Calculated properties

- H-passivated Si0.5Ge0.5(001)-(2×1) strained to the Si lattice constant (−2.0%), reaction SiCl2(g) + H* → SiHCl2* (insertion in a surface bond) at a surface Si atom, 2.36 nm² supercell: HSE06-D3(BJ)//r2SCAN+rVV10 (remark: not checked against measurements; one random arrangement of the alloy) adsorption energy before reaction (negative if bound) -0.95 eV, reaction energy (from the separated reactants to the product) -2.18 eV
- OH-terminated α-cristobalite SiO2(101) (4.9 single silanols/nm²), etch step (*O)3Si(OH) + HBr(g) → (*O)3SiBr + H2O(g) (HBr replacing OH), 1.63 nm² supercell: RPBE//r2SCAN+rVV10 (remark: not checked against measurements) adsorption energy before reaction (negative if bound) -0.08 eV, reaction energy (from the separated reactants to the separated products) 0.25 eV, reaction energy (from the separated reactants to the separated products, at the best site found) 0.21 eV, reaction energy (from the separated reactants to the adsorbed products, before desorption) -0.03 eV, desorption energy of the gaseous product 0.28 eV
- H-covered Si(110), reaction GeH4(g) + H* → GeH3* + H2(g) (exchange with a surface group; the molecule's Ge atom gives one of its own H atoms to the leaving group, and takes the surface's) at a surface Si atom, 1.25 nm² cell: r2SCAN+rVV10 (remark: not checked against measurements) adsorption energy before reaction (negative if bound) -0.15 eV, reaction energy (from the separated reactants to the separated products) -0.22 eV, reaction energy (from the separated reactants to the adsorbed products, before desorption) -0.25 eV, desorption energy of the gaseous product 0.03 eV
- hydroxylated β-Ga2O3(010), with 5.8 terminal OH and 5.8 bridging OH per nm², reaction O-H* + InCp → O-In* + CpH (first ligand exchange), 1.37 nm² cell: r2SCAN+rVV10 (remark: not checked against measurements) adsorption energy before reaction (negative if bound) -0.73 eV, reaction energy (from the separated reactants to the separated products) -0.53 eV, reaction energy (from the separated reactants to the separated products, at the best site found) -0.60 eV, reaction energy (from the separated reactants to the adsorbed products, before desorption) -0.99 eV, desorption energy of the gaseous product 0.46 eV
- fluorinated wurtzite ZnO(10-10), with 11.9 F per nm², ligand transfer F* + TiCl4 → Cl* + TiFCl3, which hands Cl to a top Zn atom (originally bonded to 4 F and 1 O), 1.34 nm² cell: r2SCAN+rVV10 (remark: not checked against measurements; a ligand has nearly transferred in the adsorbed state; the surface is metastable, as it has a lower form) adsorption energy before reaction (negative if bound) -1.68 eV
- fluorinated α-Al2O3(0001), with 15.3 F per nm², ligand transfer F* + Hhfac → hfac* + HF, which hands hfac to a top Al atom (originally bonded to 3 O and 3 F), 1.37 nm² cell: rev-vdW-DF2//r2SCAN+rVV10 (remark: not checked against measurements) adsorption energy before reaction (negative if bound) -0.40 eV, reaction energy (from the separated reactants to the separated products, in the surface's lowest form found) 1.76 eV
- H-terminated 4H-SiC(0001) (one H per surface Si atom), etch step (*C)3SiH + HF(g) → (*C)2SiHF + *CH (HF breaking the Si-C back bond), cell area 0.98 nm²: RPBE//r2SCAN+rVV10 (remark: not checked against measurements; on the hexagonally stacked one of this polytype's two terraces) adsorption energy before reaction (negative if bound) 0.00 eV, reaction energy (from the separated reactants to the product) 1.06 eV
- clean GaN(000-1)-(2×2) with Ga adatoms, reaction Al(CH3)3(g) → Al(CH3)2* + CH3* (dissociative adsorption; Al(CH3)2 goes to the N rest atom and CH3 to the Ga adatom) at an adatom and the nearest rest atom (bare Ga and bare N), 1.05 nm² supercell: ωB97M-V//r2SCAN+rVV10 (remark: not checked against measurements) adsorption energy before reaction (negative if bound) -3.09 eV, reaction energy (from the separated reactants to the product) -4.26 eV
- OH-terminated anatase TiO2(001) with 4.7 terminal OH groups per nm², reaction O-Ti(OiPr)3* + H2O → O-Ti(OH)(OiPr)2* + iPrOH (co-reactant's ligand exchange; following O-H* + Ti(OiPr)4 → O-Ti(OiPr)3* + iPrOH; the grafted Ti is bonded to one O and one OH of the surface), 1.28 nm² supercell: r2SCAN+rVV10 (remark: not checked against measurements) adsorption energy before reaction (negative if bound) -0.65 eV, reaction energy (from the separated reactants to the separated products, at the best site found) -0.03 eV
- amorphous form of AlF3, ligand transfer F* + SiCl2(CH3)2 → Cl* + SiFCl(CH3)2, which hands Cl to a top Al atom (originally bonded to 5 F), 1.39 nm² supercell: ωB97M-V//r2SCAN+rVV10 (remark: not checked against measurements; one site of one small amorphous model) adsorption energy before reaction (negative if bound) -1.10 eV, reaction energy (from the separated reactants to the separated products) -0.16 eV, reaction energy (from the separated reactants to the adsorbed products, before desorption) -0.60 eV, desorption energy of the gaseous product 0.44 eV
- HfF4(100), ligand transfer F* + Al(CH3)3 → CH3* + AlF(CH3)2, which hands CH3 to a top Hf atom (originally bonded to 6 F), 1.52 nm² supercell: rev-vdW-DF2//r2SCAN+rVV10 (remark: not checked against measurements) adsorption energy before reaction (negative if bound) -1.15 eV, reaction energy (from the separated reactants to the separated products) 0.20 eV, reaction energy (from the separated reactants to the adsorbed products, before desorption) -1.38 eV, desorption energy of the gaseous product 1.58 eV
- Mo(110), with half a layer of O in threefold hollows (2×1), etch step *Mo + *OH + HCl(g) → *Mo-Cl + H2O(g) (HCl turning OH into H2O; once the site has reacted with 1 HCl), 1.12 nm² supercell: rev-vdW-DF2//r2SCAN+rVV10 (remark: not checked against measurements) adsorption energy before reaction (negative if bound) -0.44 eV, reaction energy (from the separated reactants to the separated products) -0.30 eV, reaction energy (from the separated reactants to the separated products, at the best site found) -0.54 eV, reaction energy (from the separated reactants to the adsorbed products, before desorption) -1.00 eV
- β-phase Si3N4(0001) with surface group densities of 6.0 nm⁻² (NH2) and 6.0 nm⁻² (NH), reaction N-H* + AlMe3 → N-AlMe2* + CH4 (first ligand exchange), 1.50 nm² supercell: ωB97M-V//r2SCAN+rVV10 with a CCSD(T) cluster correction (remark: not checked against measurements) adsorption energy before reaction (negative if bound) -1.50 eV, reaction energy (from the separated reactants to the separated products) -1.39 eV, reaction energy (from the separated reactants to the adsorbed products, before desorption) -1.55 eV, desorption energy of the gaseous product 0.16 eV
- chlorinated monoclinic HfO2(-111) surface at a Cl coverage of 9.2 nm⁻², ligand transfer Cl* + Sn(acac)2 → acac* + SnCl(acac), which hands acac to a top Hf atom (originally bonded to 4 O and 3 Cl), 1.31 nm² supercell: r2SCAN+rVV10 (remark: not checked against measurements; includes the strain of a crowded layer) adsorption energy before reaction (negative if bound) -0.69 eV
- bare Ge(001)-2×1 surface, reaction SiH3CH3(g) → SiH2CH3* + H* (dissociative adsorption; SiH2CH3 goes to the Ga atom and H to the Ge atom) at the two atoms of one dimer (bare Ge and bare Ga), 2.56 nm² supercell: rev-vdW-DF2//r2SCAN+rVV10 (remark: not checked against measurements) adsorption energy before reaction (negative if bound) -0.37 eV, reaction energy (from the separated reactants to the product, at the best site found) -0.77 eV
- hydroxylated (111) surface of MgO with 13.1 bridging OH nm⁻², reaction OH* + EtSH → SEt* + H2O (surface group's replacement), 0.91 nm² supercell: ωB97M-V//r2SCAN+rVV10 (remark: not checked against measurements) adsorption energy before reaction (negative if bound) -0.42 eV
- Ge(110) with a single hydrogen atom chemisorbed on each first-layer germanium atom, etch step (*Ge)(*GeH)2GeF + HF(g) → (*Ge)(*GeH)GeF2 + *GeH2 (HF breaking the Ge-Ge chain bond), cell area 1.36 nm²: rev-vdW-DF2//r2SCAN+rVV10 (remark: not checked against measurements) adsorption energy before reaction (negative if bound) -0.42 eV, reaction energy (from the separated reactants to the product) 0.47 eV
- 4H-SiC(000-1) with bilayer steps and an adsorbed H layer, reaction Cl(g) + H* → HCl(g) (abstraction by a radical) at a surface Si atom at a step's edge, 2.62 nm² supercell: rev-vdW-DF2//r2SCAN+rVV10 (remark: not checked against measurements; a carrier lies partly on the slab's underside; the surface has already gained unpaired spins) adsorption energy before reaction (negative if bound) -1.29 eV
- bare bixbyite In2O3(111), reaction SiMe3(NMe2) → SiMe3* + NMe2* (dissociative adsorption), 1.78 nm² supercell: r2SCAN+rVV10 (remark: not checked against measurements) adsorption energy before reaction (negative if bound) -1.43 eV, reaction energy (from the separated reactants to the product) -2.15 eV, reaction energy (from the separated reactants to the product, at the best site found) -2.34 eV
- amorphous InGaZnO4 with an areal OH density of 6.9 groups/nm², reaction O-SiHCl2* + H2O → O-SiHCl(OH)* + HCl (co-reactant's ligand exchange; following O-H* + SiHCl3 → O-SiHCl2* + HCl; the grafted Si is bonded to one O of the surface), 1.16 nm² supercell: HSE06-D3(BJ)//r2SCAN+rVV10 (remark: not checked against measurements; one patch of a glass that a learned potential made) adsorption energy before reaction (negative if bound) -0.78 eV, reaction energy (from the separated reactants to the separated products) -0.09 eV, reaction energy (from the separated reactants to the separated products, at the best site found) -0.30 eV, reaction energy (from the separated reactants to the adsorbed products, before desorption) -0.14 eV, desorption energy of the gaseous product 0.05 eV
- clean (110)-oriented GaAs surface, reaction PH3(g) → PH2* + H* (dissociative adsorption; PH2 goes to the Ga atom and H to the As atom) at two bonded surface atoms (bare Ga and bare As), 1.35 nm² supercell: rev-vdW-DF2//r2SCAN+rVV10 (remark: not checked against measurements) adsorption energy before reaction (negative if bound) -0.65 eV, reaction energy (from the separated reactants to the product) -0.40 eV
- β-ZrF4(100), ligand transfer F* + AlCl(CH3)2 → Cl* + AlF(CH3)2, which hands Cl to a top Zr atom (originally bonded to 6 F; already with 1 Cl in place of as many F), 1.54 nm² cell: ωB97M-V//r2SCAN+rVV10 (remark: not checked against measurements) adsorption energy before reaction (negative if bound) -1.77 eV, reaction energy (from the separated reactants to the separated products) 0.41 eV, reaction energy (from the separated reactants to the adsorbed products, before desorption) -1.65 eV, desorption energy of the gaseous product 2.05 eV, reaction energy (from the separated reactants to the separated products, in the surface's lowest form found) 0.25 eV
- Si(001)-(2×1) with H on the surrounding sites and one Sn atom in the nearest non-bonded equivalent top-layer site, reaction Si2H6(g) → SiH3* + SiH3* (dissociative adsorption) at the two atoms of one dimer (bare Si and bare Si), 2.36 nm² supercell: rev-vdW-DF2//r2SCAN+rVV10 (remark: not checked against measurements) adsorption energy before reaction (negative if bound) -0.43 eV, reaction energy (from the separated reactants to the product) -2.49 eV
- amorphous Si2N2O with NH2, OH and NH surface densities of 1.7, 3.4 and 3.4 nm⁻², respectively, etch step (*O)SiF3 + HF(g) → *OH + SiF4(g) (HF breaking the last Si-O back bond; once the site has reacted with 2 HF; the site also has a dative bond to *NH2), at the Si that starts bonded to F at 1.64, F at 1.64, F at 1.67, N at 1.75 and O at 1.77 Å, whose 1.77 Å bond breaks, 1.18 nm² cell: HSE06-D3(BJ)//r2SCAN+rVV10 (remark: not checked against measurements; one patch of a glass that a learned potential made; one site of one small amorphous model; the reference surface relaxed to a lower form; the surface is metastable, as it has a lower form) adsorption energy before reaction (negative if bound) -0.67 eV, reaction energy (from the separated reactants to the separated products, at the best site found) -0.33 eV
- clean Si(001)-(2×1) surface with a nearby Sb atom in the nearest equivalent top site without a bond to the reaction site, reaction SiH2Cl2(g) → SiHCl2* + H* (dissociative adsorption) at the two atoms of one dimer (bare Si and bare Si), 2.36 nm² supercell: r2SCAN+rVV10 (remark: not checked against measurements) adsorption energy before reaction (negative if bound) -0.43 eV, reaction energy (from the separated reactants to the product) -2.45 eV, reaction energy (from the separated reactants to the product, at the best site found) -2.53 eV